VASP (PBEsol with hybrid band edges) gives GeO2, doped with 10^15 cm⁻³ Ga, grown at 800 °C with anion share 1 and 10^−1 bar of hydrogen (remark: hydrogen from H2 or its compound with the anion, whichever gives it the lower chemical potential) a Fermi level at 300 K of 3.36 eV, an acceptor level measured from the valence-band edge of 0.178 eV, a log10 of the compensating charge density in cm⁻³ of 15, a decimal logarithm of the solubility in atoms per cubic centimetre of 17.96 and a chemical-potential supersaturation of -1.25 eV.